DFT results

- Mg2KCsF6 (Fm-3m): HSE06 hybrid DFT total magnetic moment per atom 0.0 Bohr magnetons per atom
- TiRuAs (P-62m): PBEsol, harmonic lowest Γ-point optical phonon frequency (PBEsol, negative if imaginary) -45 cm-1, highest Γ-point phonon frequency without LO-TO splitting (PBEsol) 313 cm-1, minimum phonon wavenumber over wave vectors that double the unit cell (DFT-PBEsol, negative when imaginary) -23 cm-1, PBEsol frequency of the most unstable phonon mode (negative, or 0 if no mode is unstable) -45 cm-1, ω_max (PBEsol phonons) 335 cm-1
- PtPdCo6 (P-6m2): r2SCAN meta-GGA total magnetic moment per atom 1.5 Bohr magnetons per atom
- TiVAs (I4/mmm): r2SCAN meta-GGA D_calc 6.48 g/cm3, energy relative to competing phases 15 meV per atom, E_coh 4.94 eV per atom, density of states at the Fermi level 0.68 per eV per atom
- WZnCa2O6 (I4/m): HSE06 hybrid DFT calculated direct gap Eg^dir 4.72 eV, D_calc 6.01 g/cm3, energy relative to competing phases 76 meV per atom
- FeCdF4 (P2/c): r²SCAN+U site magnetic moment (max.) 3.46 Bohr magnetons, Js 0.00 T, energy of the lowest non-ferromagnetic order relative to the ferromagnetic state -3 meV per magnetic atom
- ZnMn2Sr3P4 (P3m1): r²SCAN+rVV10 site magnetic moment (max.) 3.93 Bohr magnetons, Js 0.00 T, unsigned degree of spin polarisation at EF 95 %, energy of the lowest non-ferromagnetic order relative to the ferromagnetic state -332 meV per magnetic atom
- Mn2RhAu (I4/mmm): r2SCAN meta-GGA D_calc 11.45 g/cm3, energy relative to competing phases -55 meV per atom, E_coh 4.27 eV per atom, density of states at the Fermi level 0.10 per eV per atom
- Cr2Sr6Li2ON8 (P-1): r2SCAN meta-GGA proportion of oxygen p states at the valence band edge 3 %
- Zn4PtPd2Rh (I4/mmm): r2SCAN meta-GGA modulus of rigidity (G) 65 GPa, tensile modulus 175 GPa
- Rh3H8 (I4/mmm): r2SCAN meta-GGA formation energy from the elements 0.0 eV per atom
- cubic KSF (Fm-3m): r²SCAN0 formation energy from the elements -3.5 eV per atom; vs experimental value: formation enthalpy -3.4041 eV/atom (298 K)
- FeNa2O3 (Cmcm): r2SCAN meta-GGA calculated energy band gap 0.7 eV
- Rb2SrO4He (I-42d): r2SCAN meta-GGA total magnetic moment per atom 0.0 Bohr magnetons per atom
- YAgS2 (I41md): GGA-PBE average volume per atom 22 Å^3/atom
- Ba2H2O (Pnma): r²SCAN+rVV10 calculated energy band gap 1.7 eV